Calculated properties

threefold vacancy beside La in polar HfO2 at Δμ(O) = −2 eV by VASP (PBEsol, Makov-Payne) → adiabatic detrapping energy of the first captured electron 1.45 eV, structural relaxation energy associated with the first electron 0.964 eV, E_binding 1.63 eV